Calculations on Sr4Ta2O9 in P-3c1 (compare: structure) with PBEsol yield a volume in PBEsol of 15.02 Å³ per atom and a formation energy in PBEsol of -3.043 eV per atom.
Calculations on ZrNi4As2 in P42/mnm (compare: elements) with PBEsol yield a volume in PBEsol of 12.95 Å³ per atom, a formation energy in PBEsol of -0.615 eV per atom and a largest moment on an atom in PBEsol of 0.00 μB.